DFT results

Formula  Symmetry  System  Method  Remark  E_surf [J/m²]
hexagonal MoN  No. 194  (10-10) face, 12.3 Å thick film  r2SCAN+D3(BJ)-ATM  -  2.51
tetragonal ordered Ge0.5Si0.5O2  No. 113  (100) face, 4.3 Å thick film  DFT-PBE  doubtful: it includes the strain energy of another functional's geometry  0.84
orthorhombic IrTiO4  No. 65  (010) face, 6.5 Å thick film  SevenNet-l3i5 (machine-learned potential)  -  0.64
MgCd  Pmma  (110) surface, 6.9 Å film  PET-OMat-S (machine-learned potential)  -  0.62
orthorhombic MnV3  No. 65  (010) face, 6.4 Å thick film  SevenNet-0 (machine-learned potential)  -  3.25
orthorhombic Bi3Al2Ga  No. 44  (010) face, 13.5 Å thick film  DFT (r2SCAN)  -  0.50
orthorhombic Al2Mg  No. 63  (100) face, 6.2 Å thick film  PET-MAD-S 1.6 (machine-learned potential)  -  0.96
Ga4AlN3P2  R3m  (11-20) surface, 3.4 Å film  DFT-PBEsol  -  0.54